Simulation summary

At the TASK on r2SCAN+rVV10 geometries level, a shorted capacitor of polar (Pca21) Hf0.5Zr0.5O2 (001) between W(110) electrodes (8 cation planes thick, ordered alloy, bcc W strained to fit the film, abrupt single-domain model, polarization counted from cubic fluorite, with Al in place of all the outermost cations and 1/2 O removed for each outermost cation at its top interface, polarized toward the top interface) (remark: not checked against measurements) shows an electron barrier shift ΔΦ_e at the upper interface (nonstoichiometric minus stoichiometric) of -0.53 eV.